| compound | system | theory | remark | log10 of the reaction probability per collision from the gas (300 °C, if the layer doesn't block it) |
|---|---|---|---|---|
| reaction N2H4* → 2 NH2* on Ru(0001) precovered with 1.9 (MeCp) per nm² | slab area 1.59 × 10⁻¹⁴ cm² per cell | harmonic transition-state theory on r2SCAN+rVV10//rev-vdW-DF2 | the same calculation in rev-vdW-DF2 missed its lab check on clean surfaces' barriers; any barrier to entering the layer is left out | 0.0 |
| reaction AlH3(N(CH3)3)* → AlH2(N(CH3)3)* + H* on Mo(110) precovered with 3.6 N(CH3)2 per nm² | slab area 1.12 × 10⁻¹⁴ cm² per cell | harmonic transition-state theory on rev-vdW-DF2 | this method missed its lab check on clean surfaces' barriers; the layer rearranges into a higher form than its reference, and a lower one may exist; may be too fast, as any rise to the separated fragments isn't counted | 0.0 |
| HCOOH* → COOH* + H* on Ir(211) precovered with 1.6 hfac nm⁻² | 1.82 nm² cell, hfac: hexafluoroacetylacetonate | harmonic transition-state theory on rev-vdW-DF2 | this method missed its lab check on clean surfaces' barriers; the barrier may be too high, as the path starts above the reactants' lowest state; the path may rise further; any barrier to entering the layer is left out; only an estimate, as no saddle converged | 0.0 |